* Ta4NbVN6 in P-6, neutral Ta vacancy (site 2 of 3), 36-atom cell, from the pure elements: PBEsol defect formation enthalpy ΔHf 5.2 eV
* monoclinic Ag₃Al₅ in P2/m, no. 10, Ag_Al× (next to 3 Ag and 9 Al), Ag-rich limit, 32-atom supercell: SevenNet-l3i5 (machine-learned potential) defect formation enthalpy ΔHf -0.2 eV
* hexagonal OY₃ in P6₃22, no. 182, Oᵢ×, Y-rich limit, 24-atom supercell: r2SCAN+SOC defect formation enthalpy ΔHf -0.1 eV
* trigonal Hf₂S₄Se₂Sn in P3m1, no. 156, Sn_Hf× (next to 3 S and 3 Se), 36-atom supercell, elemental reference states: r2SCAN+D3(BJ) defect formation enthalpy ΔHf 4.1 eV
* trigonal Al₄Ga₄SSe₇ in P3m1, no. 156, V_Ga× (site 4 of 4), 48-atom supercell, elemental reference states: SevenNet-l3i5+D3(BJ) (machine-learned potential) defect formation enthalpy ΔHf 1.4 eV
* orthorhombic Al₅As₅GaP in Pmm2, no. 25, Al_As× (site 5 of 5), 24-atom supercell, elemental reference states: PBEsol defect formation enthalpy ΔHf 3.6 eV
* BaAu2Ga2 in P4/nmm, neutral Ba vacancy, 40-atom cell, from the pure elements: PBEsol defect formation enthalpy ΔHf 3.4 eV
* trigonal Pt₃S₃Se₂Te in P3m1, no. 156, Fᵢ×, 36-atom supercell, elemental reference states: LDA (remark: doubtful: it includes the strain energy of another functional's geometry) defect formation enthalpy ΔHf -2.1 eV
* orthorhombic Al₃Ca₄Si in Pmm2, no. 25, Alᵢ×, 32-atom supercell, elemental reference states: PBEsol defect formation enthalpy ΔHf 0.7 eV
* Al2TaNbO8 in Cm, neutral O vacancy (site 2 of 8), 36-atom cell, from the pure elements: PBEsol defect formation enthalpy ΔHf 6.1 eV
* orthorhombic AsCoHf in Pnma, no. 62, V_Co×, 24-atom supercell, elemental reference states: optB86b-vdW (remark: doubtful: it includes the strain energy of another functional's geometry) defect formation enthalpy ΔHf 0.9 eV
* tetragonal Cr₅MnSi₂ in P4̄m2, no. 115, V_Cr× (site 1 of 2), 32-atom supercell, elemental reference states: PET-OMat-S (machine-learned potential) defect formation enthalpy ΔHf 2.4 eV
* rhombohedral Au₂GeSb in R3̄m, no. 166, V_Sb×, 28-atom supercell, elemental reference states: PBEsol (remark: doubtful: the cell's symmetry or starting geometry may have kept it from a lower structure) defect formation enthalpy ΔHf 1.0 eV
* InAlAsSb in Pmn21, neutral In vacancy, 32-atom cell, from the pure elements: r2SCAN+D4 (remark: doubtful: it includes the strain energy of another functional's geometry) defect formation enthalpy ΔHf 3.8 eV
* In7GaSe6S2 in P1, neutral In vacancy (site 5 of 7), 32-atom cell, from the pure elements: r2SCAN+D3(BJ) (remark: doubtful) defect formation enthalpy ΔHf 2.6 eV
* orthorhombic As₄Ga₅N in Imm2, no. 44, V_As× (site 2 of 2), 30-atom supercell, elemental reference states: r2SCAN defect formation enthalpy ΔHf 3.1 eV
* monoclinic MoS₈W₂Zr in Cm, no. 8, V_S× (site 4 of 4), 24-atom supercell, elemental reference states: PET-OMAD-S (machine-learned potential) (remark: doubtful: it includes the strain energy of another functional's geometry) defect formation enthalpy ΔHf 2.2 eV
* trigonal Au₃Ga₆Sr₂ in P31m, no. 157, V_Sr×, 33-atom supercell, elemental reference states: PBEsol defect formation enthalpy ΔHf 3.2 eV
* orthorhombic Al₃GaSb₄ in Pmm2, no. 25, V_Al× (site 1 of 2), 32-atom supercell, elemental reference states: r2SCAN+D3(BJ) defect formation enthalpy ΔHf 3.0 eV
* rhombohedral Br₆Ge₂Pb in R3̄m, no. 166, Liᵢ×, 36-atom supercell, elemental reference states: SevenNet-l3i5 (machine-learned potential) (remark: doubtful: it includes the strain energy of another functional's geometry) defect formation enthalpy ΔHf -1.7 eV
* Cd8SSeTe6 in R3m, neutral Cd interstitial, 48-atom cell, from the pure elements: PET-OMAD-S (machine-learned potential) defect formation enthalpy ΔHf 1.5 eV
* triclinic Ir₃Ti₄ in P1̄, no. 2, V_Ir× (site 2 of 3), Ti-rich limit, 28-atom supercell: r2SCAN+SOC (remark: doubtful: it includes the strain energy of another functional's geometry) defect formation enthalpy ΔHf 0.3 eV
* monoclinic HfS₂Se₂Ti in Pm, no. 6, Se_S× (next to 2 Hf and 1 Ti), 24-atom supercell, elemental reference states: r2SCAN+D3(BJ) defect formation enthalpy ΔHf 0.5 eV
* trigonal Al₂Co₈TiW in P3m1, no. 156, Co_Al× (next to 3 Al, 12 Co and 1 Ti), 36-atom supercell, elemental reference states: MACE-MPA-0 (machine-learned potential) defect formation enthalpy ΔHf 1.0 eV
* orthorhombic GeRhY in Pnma, no. 62, V_Ge×, 24-atom supercell, elemental reference states: HSE06 (remark: doubtful: it includes the strain energy of another functional's geometry) defect formation enthalpy ΔHf 2.9 eV
* tetragonal BaFe₂O₆Sr in P4/mmm, no. 123, V_Ba×, 40-atom supercell, elemental reference states: MS-B86bl (remark: doubtful: it includes the strain energy of another functional's geometry) defect formation enthalpy ΔHf 7.7 eV
* Pd3Au3Ag in P63/m, neutral Au-on-Pd antisite, 28-atom cell, from the pure elements: r2SCAN+SOC (remark: doubtful: it includes the strain energy of another functional's geometry) defect formation enthalpy ΔHf -0.1 eV
* Fe6PdNi5 in Cmmm, neutral Fe vacancy (next to 4 Fe, 6 Ni and 2 Pd), 36-atom cell, from the pure elements: r2SCAN+rVV10 defect formation enthalpy ΔHf 1.8 eV
* triclinic Si₅Sn in P1, no. 1, V_Si× (site 1 of 10), Sn-rich limit, 36-atom supercell: PET-MAD-S 1.6 (machine-learned potential) defect formation enthalpy ΔHf 2.5 eV
* triclinic Nb₃O₁₀Ta in P1, no. 1, V_Nb× (site 1 of 3), 28-atom supercell, elemental reference states: r2SCAN+D3(BJ) (remark: doubtful: it includes the strain energy of another functional's geometry) defect formation enthalpy ΔHf 13.5 eV
* tetragonal Sn₃Sr₂Zn₅ in P4mm, no. 99, V_Sr× (next to 4 Sn and 12 Zn), 30-atom supercell, elemental reference states: HSE06 (remark: doubtful: it includes the strain energy of another functional's geometry) defect formation enthalpy ΔHf 3.1 eV
* FeNi2 in P-3m1, neutral Fe-on-Ni antisite, 27-atom cell, Fe-rich: PBEsol defect formation enthalpy ΔHf 0.1 eV